According to DFT (r2SCAN), MoTeSe (P6₃mc, hexagonal) has a hole mass in the heaviest direction of 1.86 mₑ, a holes' distance to the next band at their edge of 0.43 eV, an electrons' least distance to the next band, among the states near their edge of 0.44 eV, a holes' least distance to the next band, among the states near their edge of 0.07 eV and a mean hole mass within the layers in r2SCAN of 0.94 mₑ.
According to DFT (r2SCAN), B₂P₂O₇F₂ (P1, triclinic) has a density of 2.58 g/cm³ and a cohesive energy of 5.67 eV/atom.
According to phonons alone in r2SCAN, at 300 K, ScAlB₄ (P6/mmm, hexagonal) has a mean free path of electrons at 300 K in r2SCAN of 16.5 nm.
According to r2SCAN+rVV10, ε-InSe (P-6m2) has a mean mass of the heavier carrier of 0.30 mₑ.